Calculated properties

Within r²SCAN+rVV10, a surface O atom (bonded to 2 Hf, and to C of the adsorbate; 0.1 Å above the adsorbate-free surface's top heavy atom) beside intact adsorbed hexafluorobutadiene on clean m-HfO2(-111) (adsorption density 0.76 nm⁻²) (remark: at best metastable, as a reacted form is lower) is found to have a shortest bond length O-Hf of 2.21 Å, a longest bond length O-Hf of 2.23 Å and a bond length O-C (to the adsorbate) of 1.35 Å.
Within rev-vdW-DF2, solid W(C14H25N2)2O2 (C14H25N2 has SMILES CC(=NC1CCCCC1)[N-]C1CCCCC1) (molecular crystal, space group Pna21, 4 formula units per primitive cell, hypothetical packing copied from the Mo analogue) is found to have a mean W-O bond length of 1.753 Å, a mean W-N bond length of 2.197 Å, a shortest intermolecular O-H contact of 2.14 Å, a shortest intermolecular H-H contact of 1.99 Å, a shortest intermolecular N-H contact of 2.61 Å and a shortest intermolecular W-C contact of 4.17 Å.
An Ir-on-Bi substitution in Aurivillius-phase Bi2O9SrTa2 (space group Cmc21) was studied in r2SCAN, where its distance from the Ir atom to its nearest neighbour, O (charge 0) equals 1.95 Å, its displacement of the Ir atom from the lattice site (charge 0) equals 0.47 Å, its distance from the Ir atom to its nearest neighbour, O (charge -1) equals 1.98 Å, its displacement of the Ir atom from the lattice site (charge -1) equals 0.92 Å, its distance from the Ir atom to its nearest neighbour, O (charge -2) equals 2.05 Å and its displacement of the Ir atom from the lattice site (charge -2) equals 1.09 Å.
N on O's site next to N on O's site in Si2N2O (space group Cmc21) (charge +1, spin 1/2, about Cs symmetry) was studied in r²SCAN on HSE06 geometries, where its net spin on all the N atoms equals 0.96 electrons, its net spin on all the O atoms equals 0.01 electrons and its net spin on all the Si atoms equals 0.03 electrons.
Within optB88-vdW//rev-vdW-DF2, RuO(CH2CHCHCH2) on O-precovered Ru(10-15) (8.9 O/nm²) (slab area 1.35 × 10⁻¹⁴ cm² per cell) (remark: the same calculation in rev-vdW-DF2 missed its lab check on clean surfaces; the layer rearranges into a higher form than its reference, and a lower one may exist; a bond is so stretched that an adsorbate may be little more than its pieces; the search may have missed a lower arrangement of the layer) is found to have a change in adsorption energy from the clean surface (positive if weaker) of 2.11 eV.
Within RPBE//r²SCAN+rVV10, the reaction Cl(g) → Cl(surface) on Cl-covered diamond(100) at 7.9 Cl atoms/nm², starting from the clean (2×1) symmetric-dimer surface (periodic surface cell, 1.01 nm² in area) (remark: r2SCAN+rVV10 missed its lab check on metals; r2SCAN+rVV10's magnetism here may be an artefact) is found to have a mean reaction energy (from zero up to this coverage) of -2.81 eV.
Within PBE0-D3(BJ) on r²SCAN+rVV10 geometries, the reaction Si-O + NH3 → Si-NH2 + H-O of one molecule with one Si-O bond in vitreous ZrSiO4 (at a typical Si–O–Si linkage of 120°, breaking bond 1.64 Å, target Si bonded to 4 O, leaving O to 2 Si) (remark: barely checked against measurements; a learned potential made the glass; other bonds change too; probably about 0.2 eV too low, to judge by coupled cluster on molecules; the search is unsure in glasses with a metal; the highest of 2 saddles; includes the molecule's move from another atom, where it may react more easily) is found to have an activation barrier (from the molecule's lowest state beside the bond) of 2.62 eV.
A surface Mo atom (bonded to 10 Mo, and to C and Co of the adsorbate; level with the adsorbate-free surface's top heavy atom) beside the adsorbed product of the step CCTBA → CO* + C11H10Co2O5* (CCTBA dissociates at its Co-C bond) on bare Mo(110) (coverage 0.89 per nm²) was studied in r²SCAN on r²SCAN+rVV10 geometries (remark: the product may have lower forms), where its Bader charge of Mo (ground state) equals 0.34 e and its Bader charge of Mo (with the core hole, counting its charge) equals -0.15 e.
a near-interface Si DB (back bonds to 2 Si + 1 O) in HfO2/SiO2/Si(001) model 2 (0.5 Å into the Si from interface 1, the upper (001) face of Si against SiO2, total charge 0, reaction: Si• + HCl → Si-Cl + H) was studied in r²SCAN + harmonic transition-state theory (remark: one path at one site in one model; only H's modes are counted, with one too many at the saddle; no tunnelling; not checked against measurements), where its kinetic isotope effect on the forward rate, hydrogen over deuterium (at 125 °C) equals 3.0, its kinetic isotope effect on the forward rate, hydrogen over deuterium (at 400 °C) equals 1.7, its kinetic isotope effect on the reverse rate, hydrogen over deuterium (at 125 °C) equals 1.0 and its kinetic isotope effect on the reverse rate, hydrogen over deuterium (at 400 °C) equals 1.0.
Within r²SCAN on HSE06 geometries, a Cd-on-Ga substitution paired with an Al-on-Ga substitution in wurtzite GaN (charge 0, spin 1/2, about Cs symmetry, nucleus: Ga with 4 N at 1.92 to 1.96 Å, 5.16 Å from the atom with the most spin, mean of 2 alike) is found to have a quadrupole coupling eQVzz/h of ⁶⁹Ga of -7.11 MHz and a net spin on the atom (in its Voronoi cell) of 0.002 electrons.
vacant O site near the boundary between Al2SiO5 and GaN(0001) (Ga-face (0001) GaN/a-Al2SiO5 interface 1, site 2.6 Å into the Al2SiO5, bonded to 2 Si) was studied in TASK (remark: one site in one model; a metastable level in HSE06; includes a wider rearrangement of the stack; not converged with the cell's size; a lower structure may be missing; the same calculation in HSE06 missed its lab check), where its transition level above valence band of GaN (+2/+1) equals 2.21 eV.
Within HISS, a Se vacancy with added NH near the interface of amorphous HfO2 on monolayer WSe2 (at a depth of 1.6 Å in single-layer WSe2 from interface 1) (remark: one site in one model; a metastable level in HSE06; the passivant doesn't stay bonded at the defect; the same calculation in HSE06 missed its lab check) is found to have a transition level above valence band of monolayer WSe2 (-1/-2) of 1.55 eV.
the gas-phase silylation Co(Me-amd)2 + Si2H6 → Co(Me-amd)(SiH3) + SiH3N(C(CH3)(NCH3))(CH3) (Me-amd: N,N'-dimethylacetamidinate) was studied in transition-state theory with Eckart tunneling on ωB97M-V//ωB97X-D3(BJ) (remark: not checked against measurements), where its log10 of the reaction probability per collision (100 °C, high-pressure limit) equals -11.3, its log10 of the reaction probability per collision (200 °C, high-pressure limit) equals -10.2, its log10 of the reaction probability per collision (300 °C, high-pressure limit) equals -9.5 and its log10 of the reaction probability per collision (400 °C, high-pressure limit) equals -9.1.
A Ti atom (in C9H21O3Ti; bonded to 3 O, and to N of the surface) of the adsorbed product of the step Ti(OiPr)4 → Ti(OiPr)3* + OiPr* on clean TiN(100) surface (adsorption density 0.86 nm⁻²) was studied in r²SCAN ΔSCF on r²SCAN+rVV10 geometries (remark: not checked against measurements; not fully relaxed in its magnetic state; the product may have lower forms; less sure for a transition metal in a compound), where its core-level Ti 2p3/2 binding-energy shift (relative to Ti bonded to 4 O in gaseous Ti(OiPr)4, after adding the adsorbate-free surface's work function) equals -4.88 eV, its initial-state part of the Ti 2p3/2 shift (relative to Ti bonded to 4 O in gaseous Ti(OiPr)4, after adding the adsorbate-free surface's work function) equals -1.17 eV and its final-state (screening) part of the Ti 2p3/2 shift (relative to Ti bonded to 4 O in gaseous Ti(OiPr)4, after adding the adsorbate-free surface's work function) equals -3.71 eV.
Within r²SCAN on r²SCAN+rVV10 geometries, a surface O atom (bonded to Zn, and to Ta of the adsorbate; accepting an H bond from O; 0.6 Å above the adsorbate-free surface's top heavy atom) beside reacted TaCl5 (split into Cl4Ta (on O and Zn) and Cl (on Zn)) on hydroxyl-covered wurtzite-type ZnO(0001) bearing 5.6 bridge-bonded OH groups per square nanometer (adsorption density 0.92 nm⁻²) (remark: the slab has an unscreened polarization field; other products may be lower) is found to have a Bader charge of O (ground state) of -1.11 e and a Bader charge of O (with the core hole, counting its charge) of -0.71 e.
The reaction Si-N + HCl → Si-Cl + H-N of one molecule with one Si-N bond in vitreous Hf2Si2O5N2 (one representative 1.72 Å bond, attacked Si coordinated by 2 O and 2 N, leaving N by 3 Si at 109° and 128° to that bond) was studied in r²SCAN+rVV10 (remark: this method missed its lab check on reaction energies; a learned potential made the glass; other bonds change too; the search is unsure in glasses with a metal; the attacked bond doesn't fully break), where its reaction energy (from the free gas and the empty glass, negative if favourable) equals 0.66 eV.
A free-standing 1.16 nm thick (111) film of tetragonal AlTi (space group P4/mmm) (5 atomic layers thick, transport along [11-2] at 300 K, indices refer to the four-atom unit cell) was studied in PBEsol on rescaled r²SCAN geometries (remark: not checked against measurements), where its ballistic conductance per width equals 7.46 G₀/nm, its ballistic conductance per cross-sectional area equals 0.503 ×10¹⁵ S/m², its ratio to the bulk's ballistic conductance per area equals 0.598, its ratio to the bulk's conductivity (at the same constant relaxation time) equals 0.366 and its share of the ballistic conductance in the majority spin channel equals 55 %.
Within DD-RSH-CAM, a vanadium-on-Ga substitution in monoclinic ordered Ga0.125Al0.875N (space group Cm) (alloy with an ordered atomic arrangement) (remark: this method missed its lab check on levels) is found to have an emission width at 300 K (electron capture at charge +1) of 0.73 eV.
A Cu interstitial paired with a Ga-on-Si substitution in α-quartz O2Si (charge -1, spin 1/2, about C1 symmetry, nucleus: O with 2 Si at 1.62 Å, 3.0 Å from the atom with the most spin) was studied in r²SCAN on HSE06 geometries (remark: this charge is never the stable one; in a test radical the isotropic part was over 25% off the all-electron value), where its isotropic ¹⁷O hyperfine coupling a equals -19.0 MHz and its axial ¹⁷O hyperfine coupling b (A∥ = a + 2b) equals -2.02 MHz.
A H interstitial paired with a Se-on-S substitution in 2H-MoS2 (2H polytype, at the measured lattice, charge -1, Cs symmetry, local vibrational mode: the 2nd highest of 3, a bend or wag of H across its bond to S) was studied in RPBE, where its harmonic wavenumber equals 723 cm-1.
An H atom (of a hydroxyl; nearest O at 0.987 and 1.62 Å; its O has Ga at 1.85 Å (which has 4 O), Ga at 2.09 Å (5 O)) at interstitial H (charge +1; as a hydroxyl; nearest metals Ga at 2.3 Å, Ga at 2.4 Å, Ga at 2.6 Å, Zn at 2.6 Å and Zn at 3.0 Å) in amorphous Ga-Zn oxide (Ga:Zn = 2:1) was studied in HSE06 on r²SCAN geometries (remark: such values missed their lab check, which had only other elements; a learned potential made the glass), where its quadrupole coupling C_Q of ²H equals 0.220 MHz and its field-gradient asymmetry η equals 0.14.
Within HSE06, an Al atom (bonded to 4 O at 1.73 to 1.86 Å; 1.9 Å from the defect's centre; 0.2 Å into the amorphous InGa3Zn2O8 from the interface) at N on O's site with added H (charge +4; spin moment 2 μB; 0.4 Å into the amorphous InGa3Zn2O8 from the interface) in a stack of all-amorphous Al2O3-on-InGa3Zn2O8 stack (remark: one small model of the interface; includes a wider rearrangement of the stack; an unsure alignment) is found to have an intrinsic-atomic-orbital (IAO) charge of Al (ground state) of 1.30 e.
Within binary-encounter-Bethe (BEB) theory on G0W0 levels//ωB97X-D3(BJ), gaseous Rh(CO)(CNMe) (name: carbonyl(methyl isocyanide)rhodium) (remark: not checked against measurements) is found to have a peak total electron-impact ionization cross section of 17.7 Å² and an electron energy at the peak of the ionization cross section of 76 eV.
Mg on Ti's site in anatase TiO2 (space group I41/amd) (net spin 1 μB at charge +1 and 0 μB at charge 0) was studied in DD-r²SCAN (remark: the same atoms are lower as another defect; such barriers missed their lab check, and real ones can be far lower), where its classical capture barrier from the configuration-coordinate curves (electron capture at charge +1) equals 0.35 eV.